Formula  Symmetry  Theory  Interband ε2 (3 eV)  Interband ε2 (5 eV)
MgPd3Al2  P4/mmm, no. 123  r²SCAN  5.9  5.1